[r2SCAN] Al diffusion along the (20-21)[1-210] symmetric tilt grain boundary in hcp Ru (remark: this method missed its lab check): substitutional aluminum energy relative to the most stable aluminum state there = 0.00 eV, excess energy of the Al_Ru–V_Ru defect complex over the most favorable Al state there = 1.86 eV
[RPBE] GB diffusion of Al in fcc Ir, Σ9 (221)[1-10] symmetric tilt boundary (remark: the same calculation in r2SCAN missed its lab check): substitutional aluminum energy relative to the most stable aluminum state there = 0.00 eV, excess energy of the Al_Ir–V_Ir defect complex over the most favorable Al state there = 1.11 eV, energy of interstitial or interstitialcy Al above the most favourable Al configuration there = 1.16 eV
[rev-vdW-DF2] Al diffusion along the coincidence interface of Cu(111) with two sheets of 2H-MoS2, matched at 19:12 surface cells, rotated by 6.6°, MoS2 strained by -0.2% and -0.2% (remark: the same calculation in r2SCAN missed its lab check; an idealized interface): substitutional aluminum energy relative to the most stable aluminum state there = 0.00 eV, excess energy of the Al_Cu–V_Cu defect complex over the most favorable Al state there = 0.39 eV